DFT results

DFT-r2SCAN gives Ta2W3Ru2 (No. 166) an E_f of 0.0 eV per atom.
rVV10 gives In5GaSe3S3 (P3m1) an E_f of -0.6 eV per atom.
DFT-HSE06 gives TaHf2S2Se4 (No. 156) (remark: doubtful: it includes the strain energy of another functional's geometry) an E_f of -1.3 eV per atom.
MACE-MPA-0 (machine-learned potential) gives CuPO2 (No. 122) an E_f of -0.4 eV per atom.
SevenNet-l3i5+D3(BJ) (machine-learned potential) predicts that LiGaSbH (No. 156) has an E_f of -0.1 eV per atom.
DFT-r2SCAN gives Sb3Ga2PAs4 (No. 44) an E_f of 0.1 eV per atom.
SG4 predicts that CdIn2GeAs4 (No. 121) has an E_f of -0.1 eV per atom.
DFT-HSE06 predicts that BeSe2 (No. 12) (remark: doubtful: it includes the strain energy of another functional's geometry) has an E_f of -0.2 eV per atom.
PET-OMat-S (machine-learned potential) predicts that CdZn4SSe4 (I-4m2) has an E_f of -0.7 eV per atom.
DFT-PBEsol gives MgY2ZrN4 (No. 121) an E_f of -1.4 eV per atom.
PET-MAD-S 1.6 (machine-learned potential) predicts that Y3AuCu2 (No. 123) has an E_f of -0.5 eV per atom.
DFT (LDA) gives CaPdAu4 (F-43m) an E_f of -0.4 eV per atom.